Computed values

Mg3ZnO4 (Cm) by DFT (PBEsol) → calculated bandgap 2.09 eV
Ta6CN2 (C2/m) by SCAN → calculated bandgap 0.00 eV
rhombohedral BiSbSeTe$_2$ (R3m) by GW (G0W0 from PBEsol) (remark: doubtful: the gap is so narrow that the bands may be crossed or inverted) → calculated bandgap 0.09 eV
rhombohedral ordered Sn$_{0.1}$Ge$_{0.2}$Si$_{0.7}$ (R3m) by GFN1-xTB (tight binding) (remark: doubtful: so small a gap may close between the k-points) → calculated bandgap 0.05 eV
ordered Sn$_{0.5}$Ge$_{0.5}$Sb$_2$Te$_4$, nanosheet, under an in-plane biaxial strain of +2% by DFT-LDA → calculated bandgap 0.30 eV
trigonal Ga$_2$NAs (P3m1), under +3% shear between [11$\bar{2}$0] and [1$\bar{1}$00] by DFT (PBE) → calculated bandgap 0.00 eV
hexagonal ordered Hg$_{0.5}$Zn$_{0.5}$S (P6$_3$mc), under an applied pressure of 4.5 GPa by DFT (PBE) → calculated bandgap 0.48 eV
cubic Ag$_3$LiO$_2$ (Pn$\bar{3}$m) by DFT (PBEsol) → calculated bandgap 0.00 eV